DFT results

## substitutional Ta at the Mo site 2.3 Å below the Mo/Si-terminated (110) surface of tetragonal MoSi2
BEEF-vdW on rescaled rev-vdW-DF2 geometries results
remark: the same calculation in rev-vdW-DF2 missed its lab check on pure metals
substitutional formation energy E_form (Ta supplied by solid tantalum, Mo removed to solid molybdenum): 0.46 eV
segregation energy E_seg with respect to the same type of site at a depth of 4.6 Å (negative if this site is favoured): 0.00 eV

## Mo in place of one Si atom 0.3 Å below the Ni/Si-terminated NiSi(111) surface, axes b < a < c, Mo relaxes off the site
BEEF-vdW on rescaled rev-vdW-DF2 geometries results
remark: the same calculation in rev-vdW-DF2 missed its lab check on pure metals
substitutional formation energy E_form (Mo supplied by solid molybdenum, Si removed to solid silicon): 1.93 eV
segregation energy E_seg with respect to the same type of site at a depth of 4.9 Å (negative if this site is favoured): -0.53 eV

## W occupying a single Ru vacancy in CsCl-type RuSi, 2.2 Å below the mixed Ru–Si termination of the (110) surface
RPBE on rescaled rev-vdW-DF2 geometries results
remark: the same calculation in rev-vdW-DF2 missed its lab check on pure metals
substitutional formation energy E_form (W supplied by solid tungsten, Ru removed to solid ruthenium): 2.10 eV
segregation energy E_seg with respect to the same type of site at a depth of 4.2 Å (negative if this site is favoured): 0.31 eV

## S in place of one Ru atom 3.9 Å below the stepped Ru(10-15) surface
BEEF-vdW on rescaled rev-vdW-DF2 geometries results
remark: the same calculation in rev-vdW-DF2 missed its lab check on pure metals
energy to replace one ruthenium atom with sulfur, using gaseous H2S minus H2 as the source and solid ruthenium as the sink: 1.90 eV

## one niobium atom incorporated on the silicon sublattice in the outermost plane of the silicon-terminated (111) face of NiSi2, Nb shifts off the site during geometry optimization
rev-vdW-DF2 results
remark: this method missed its lab check on pure metals
substitutional formation energy E_form (Nb supplied by solid niobium, Si removed to solid silicon): 0.50 eV
segregation energy E_seg with respect to the same type of site at a depth of 4.6 Å (negative if this site is favoured): -0.14 eV

## Ag_Co defect 0.9 Å beneath the Co/Si-terminated (100) surface of CoSi, Ag shifts off the site during geometry optimization
r2SCAN+rVV10 on rescaled rev-vdW-DF2 geometries results
remark: the same calculation in rev-vdW-DF2 missed its lab check on pure metals; the slab may have a lower magnetic state; the clean slab may be magnetic
E_sub (Ag from Ag(s), Co to FM Co(s)): 1.23 eV

## Mo substituting for one Ti atom at a depth of 4.7 Å in Si-terminated C54 TiSi2(111), a < b < c setting
BEEF-vdW on rescaled rev-vdW-DF2 geometries results
remark: the same calculation in rev-vdW-DF2 missed its lab check on pure metals; the clean surface is partly reconstructed
substitutional formation energy E_form (Mo supplied by solid molybdenum, Ti removed to solid titanium): 0.30 eV

## substitutional platinum impurity on a host site 0.7 Å below the stepped (321) face of molybdenum
r2SCAN+rVV10 on rescaled rev-vdW-DF2 geometries results
remark: the same calculation in rev-vdW-DF2 missed its lab check on pure metals
substitutional formation energy E_form (Pt supplied by solid platinum, Mo removed to solid molybdenum): -0.73 eV
segregation energy E_seg with respect to the same type of site at a depth of 4.0 Å (negative if this site is favoured): -1.03 eV

## substitutional iodine impurity on a host site 4.6 Å below the stepped (211) face of iridium
RPBE on rescaled rev-vdW-DF2 geometries results
remark: the same calculation in rev-vdW-DF2 missed its lab check on pure metals
substitution energy of I for Ir (I referenced to gas-phase HI minus ½ H2, Ir to solid Ir): 5.07 eV

## substitutional Hf at the Si site 2.6 Å below the Si-terminated (011) surface of MnP-type RhSi, axis convention b < a < c
r2SCAN+rVV10 on rescaled rev-vdW-DF2 geometries results
remark: the same calculation in rev-vdW-DF2 missed its lab check on pure metals
substitutional formation energy E_form (Hf supplied by solid hafnium, Si removed to solid silicon): 0.21 eV

## single titanium solute atom on a substitutional site 4.6 Å below the (110) surface of tantalum
rev-vdW-DF2 results
remark: this method missed its lab check on pure metals
substitutional formation energy E_form (Ti supplied by solid titanium, Ta removed to solid tantalum): 0.15 eV

## one Zr-for-Si substitution 1.5 Å deep in CoSi2(111) with Si termination
RPBE on rescaled rev-vdW-DF2 geometries results
remark: the same calculation in rev-vdW-DF2 missed its lab check on pure metals; the thin clean slab is slightly more stable with its upper planes slid
substitutional formation energy E_form (Zr supplied by solid zirconium, Si removed to solid silicon): 0.50 eV
segregation energy E_seg with respect to the same type of site at a depth of 6.1 Å (negative if this site is favoured): 0.00 eV

## O_Cu in the outermost atomic layer of Cu(100), O shifts off the site during geometry optimization
r2SCAN+rVV10 on rescaled rev-vdW-DF2 geometries results
remark: the same calculation in rev-vdW-DF2 missed its lab check on pure metals
energy to replace one copper atom with oxygen, using gaseous H2O minus H2 as the source and solid copper as the sink: 0.78 eV
segregation energy E_seg with respect to the same type of site at a depth of 5.4 Å (negative if this site is favoured): -1.89 eV

## Hf_Pd in the outermost atomic layer of Pd(100)
BEEF-vdW on rescaled rev-vdW-DF2 geometries results
remark: the same calculation in rev-vdW-DF2 missed its lab check on pure metals
substitutional formation energy E_form (Hf supplied by solid hafnium, Pd removed to solid palladium): -3.09 eV
segregation energy E_seg with respect to the same type of site at a depth of 3.9 Å (negative if this site is favoured): 0.96 eV

## γ-TiAl(110) slab with one In-for-Al substitution 5.5 Å from its Al-terminated surface, indexed on the four-atom unit cell
RPBE on rescaled rev-vdW-DF2 geometries results
remark: the same calculation in rev-vdW-DF2 missed its lab check on pure metals
substitution energy of In for Al (In referenced to gas-phase InH3 minus 3/2 H2, Al to solid Al): -0.99 eV

## Br_Al defect 2.1 Å beneath the Al/Ru-terminated (110) surface of RuAl
rev-vdW-DF2 results
remark: this method missed its lab check on pure metals
substitution energy of Br for Al (Br referenced to gas-phase HBr minus ½ H2, Al to solid Al): 4.22 eV
segregation energy E_seg with respect to the same type of site at a depth of 4.2 Å (negative if this site is favoured): -0.05 eV

## P_Ni substitutional defect 4.4 Å beneath the Ni-terminated (100) surface of δ-Ni2Si, axis convention b < a < c
BEEF-vdW on rescaled rev-vdW-DF2 geometries results
remark: the same calculation in rev-vdW-DF2 missed its lab check on pure metals; the clean slab may be magnetic
reaction energy for substituting P for Ni, consuming PH3(g) and releasing 3/2 H2(g) and ferromagnetic Ni(s): 2.08 eV

## single phosphorus solute atom on a substitutional site 4.6 Å below the (111) surface of platinum
r2SCAN+rVV10 on rescaled rev-vdW-DF2 geometries results
remark: the same calculation in rev-vdW-DF2 missed its lab check on pure metals
substitution energy of P for Pt (P referenced to gas-phase PH3 minus 3/2 H2, Pt to solid Pt): -0.29 eV

## P_Al defect 4.9 Å beneath the Al/Sc-terminated (111) surface of Al3Sc
BEEF-vdW on rescaled rev-vdW-DF2 geometries results
remark: the same calculation in rev-vdW-DF2 missed its lab check on pure metals
substitution energy of P for Al (P referenced to gas-phase PH3 minus 3/2 H2, Al to solid Al): -0.10 eV

## Al/Co-terminated CoAl(110) with one Co atom 0.2 Å below the surface replaced by W
BEEF-vdW on rescaled rev-vdW-DF2 geometries results
remark: the same calculation in rev-vdW-DF2 missed its lab check on pure metals
E_sub (W from W(s), Co to FM Co(s)): 2.22 eV
segregation energy E_seg with respect to the same type of site at a depth of 4.1 Å (negative if this site is favoured): -0.75 eV

## Hf in place of one Ta atom 1.3 Å below the Al-terminated Al3Ta(110) surface
rev-vdW-DF2 results
remark: this method missed its lab check on pure metals
substitutional formation energy E_form (Hf supplied by solid hafnium, Ta removed to solid tantalum): -0.34 eV
segregation energy E_seg with respect to the same type of site at a depth of 4.0 Å (negative if this site is favoured): -0.15 eV

## Mn_Al in the outermost atomic layer of Al(111)
BEEF-vdW on rescaled rev-vdW-DF2 geometries results
remark: the same calculation in rev-vdW-DF2 missed its lab check on pure metals
energy change on replacing one Al with Mn (free-atom Mn and solid Al references): -3.54 eV
segregation energy E_seg with respect to the same type of site at a depth of 4.7 Å (negative if this site is favoured): 0.31 eV

## Mo in place of one Rh atom 1.2 Å below the Rh(110) surface
rev-vdW-DF2 results
remark: this method missed its lab check on pure metals
substitutional formation energy E_form (Mo supplied by solid molybdenum, Rh removed to solid rhodium): -1.17 eV
segregation energy E_seg with respect to the same type of site at a depth of 5.2 Å (negative if this site is favoured): -0.15 eV

## Sb_Al defect 2.1 Å beneath the Al/Ni-terminated (110) surface of NiAl
BEEF-vdW on rescaled rev-vdW-DF2 geometries results
remark: the same calculation in rev-vdW-DF2 missed its lab check on pure metals
substitution energy of Sb for Al (Sb referenced to gas-phase SbH3 minus 3/2 H2, Al to solid Al): 0.56 eV
segregation energy E_seg with respect to the same type of site at a depth of 4.2 Å (negative if this site is favoured): -0.21 eV